LiNbO3-type lithium tantalate, hydrogen-on-oxygen substitution | DD-RSH-CAM (remark: a further charge may be stable; this method missed its lab check) | most positive stable charge state 1 e | lowest stable charge state q 0.00 e
cristobalite-like germanium diselenide (No. 122), nitrogen-on-selenium substitution | r2SCAN+rVV10 with HSE06 band edges (remark: a further charge may be stable; this method missed its lab check) | most positive stable charge state 0.00 e | lowest stable charge state q -1 e
beta-silicon nitride, vanadium-on-silicon substitution | DFT-HSE06 (remark: this method missed its lab check) | most positive stable charge state 1 e | lowest stable charge state q -2 e
B-tantalum pentoxide, boron at an interstitial site | DD-RSH-CAM (remark: a lower state may be missing; a further charge may be stable; this method missed its lab check) | most positive stable charge state 3 e | lowest stable charge state q 1 e
Si2ON2 (Cmc21), interstitial Ru | r2SCAN with HSE06 band edges (remark: a lower state may be missing) | most positive stable charge state 2 e
bixbyite indium oxide, zinc at an interstitial site | r2SCAN with HSE06 band edges (remark: a further charge may be stable; a lower state may be missing) | most positive stable charge state 2 e | lowest stable charge state q 0.00 e
2H-MoS2 (P63/mmc), interstitial Cu | DFT-HSE06 (remark: a lower state may be missing; this method missed its lab check) | most positive stable charge state 1 e | lowest stable charge state q 0.00 e
baddeleyite-type hafnium oxide, silver at an interstitial site | DFT-HSE06 (remark: a further charge may be stable; a lower state may be missing; the carriers may be the host's own; this method missed its lab check) | most positive stable charge state 3 e
rutile (titanium dioxide), nitrogen at an interstitial site | r2SCAN with HSE06 band edges (remark: a lower state may be missing; a further charge may be stable) | most positive stable charge state 3 e | lowest stable charge state q -3 e
Ta3N5 (Cmcm), Si on Ta's site, on the 8f site with 6 N neighbours at a mean 2.09 Å | DFT-HSE06 (remark: a further charge may be stable; not checked against measurements) | most positive stable charge state 3 e | lowest stable charge state q -1 e
substitutional Mn on the Mo site next to Te vacancy in freestanding 2H-MoTe$_2$ monolayer | DFT-HSE06 | maximum stable charge state 1 e | minimum stable defect charge q$_{min}$ -1 e
beta-gallium oxide (No. 12), iron-on-gallium substitution, 4i lattice site, nearest-neighbour shell of 6 O atoms, mean separation 2.00 Å | DD-RSH-CAM (remark: a further charge may be stable; the carriers may be the host's own; a charge may not be stable; this method missed its lab check) | most positive stable charge state 3 e
germanium, beryllium substitutional | DD-RSH-CAM (remark: a further charge may be stable; this method missed its lab check) | most positive stable charge state 0.00 e | lowest stable charge state q -2 e
indium gallium zinc oxide (No. 160), tin-on-zinc substitution | DFT-HSE06 (remark: a further charge may be stable) | most positive stable charge state 2 e | lowest stable charge state q 0.00 e
diamond (carbon), platinum substitutional | DFT-HSE06 | most positive stable charge state 2 e
greenockite (cadmium sulfide), cobalt-on-cadmium substitution | r2SCAN+rVV10 with HSE06 band edges (remark: this method missed its lab check) | most positive stable charge state 1 e | lowest stable charge state q 0.00 e
magnesium oxide, antimony-on-magnesium substitution | r2SCAN with HSE06 band edges | most positive stable charge state 3 e | lowest stable charge state q -1 e
YAG garnet, zirconium-on-aluminum substitution, lattice site of multiplicity 16 and Wyckoff letter a, bonded to 6 O, bond lengths averaging 1.92 Å | DFT-HSE06 (remark: a lower state may be missing; a further charge may be stable; this method missed its lab check) | most positive stable charge state 1 e
rutile SnO2 (P42/mnm), interstitial Ag | r2SCAN with HSE06 band edges (remark: a lower state may be missing; a further charge may be stable) | most positive stable charge state 3 e | lowest stable charge state q 0.00 e
zinc-blende ZnSe (F-43m), interstitial Na | DD-RSH-CAM (remark: a lower state may be missing; this method missed its lab check) | most positive stable charge state 1 e | lowest stable charge state q 0.00 e
zinc-blende AlAs (F-43m), interstitial K | DFT-HSE06 (remark: a lower state may be missing; this method missed its lab check) | most positive stable charge state 1 e | lowest stable charge state q 0.00 e
alpha-germanium selenide, tantalum-on-germanium substitution | DD-RSH-CAM (remark: a charge may not be stable; a further charge may be stable) | most positive stable charge state 3 e | lowest stable charge state q -2 e
HfZrO4 (Cmmm), La on Zr's site | DD-RSH-CAM (remark: a lower state may be missing; the carriers may be the host's own; a charge may not be stable; a further charge may be stable; this method missed its lab check) | most positive stable charge state 1 e
rhombohedral antimony telluride (No. 166), silicon-on-tellurium substitution, lattice site of multiplicity 3 and Wyckoff letter a, bonded to 6 Sb, bond lengths averaging 3.17 Å | DD-RSH-CAM (remark: a further charge may be stable; this method missed its lab check) | most positive stable charge state 0.00 e | lowest stable charge state q -2 e
zinc-blende InP (F-43m), interstitial N | r2SCAN+rVV10 with HSE06 band edges (remark: a lower state may be missing) | most positive stable charge state 1 e | lowest stable charge state q 0.00 e
trigonal yttrium oxyfluoride, arsenic at an interstitial site | r2SCAN with HSE06 band edges (remark: a lower state may be missing; the guest may have taken a host atom's site; a further charge may be stable) | most positive stable charge state 5 e | lowest stable charge state q -3 e
α-AlF3 (R-3c), interstitial Ti | DD-RSH-CAM (remark: a lower state may be missing; the guest may have taken a host atom's site; the carriers may be the host's own; a charge may not be stable; this method missed its lab check) | most positive stable charge state 4 e
Aurivillius-phase strontium bismuth tantalate (No. 36), tin-on-bismuth substitution | r2SCAN with HSE06 band edges (remark: this method missed its lab check) | most positive stable charge state 1 e | lowest stable charge state q -1 e
YAl$_3$N$_4$ (No. 8), phosphorus-on-yttrium substitution, ordered alloy | DD-RSH-CAM (remark: a further charge may be stable) | most positive stable charge state 2 e | lowest stable charge state q 0.00 e
2H-WS2 (P63/mmc), interstitial Ta | r2SCAN+rVV10 with HSE06 band edges (remark: a lower state may be missing; a further charge may be stable) | most positive stable charge state 2 e | lowest stable charge state q -1 e
ferroelectric lithium niobate, hafnium-on-lithium substitution | r2SCAN with HSE06 band edges (remark: a further charge may be stable) | most positive stable charge state 3 e | lowest stable charge state q 2 e
tetragonal perovskite barium titanate, nickel at an interstitial site | r2SCAN with HSE06 band edges (remark: the perfect host is probably unstable at 0 K; a lower state may be missing; a further charge may be stable) | most positive stable charge state 4 e | lowest stable charge state q 0.00 e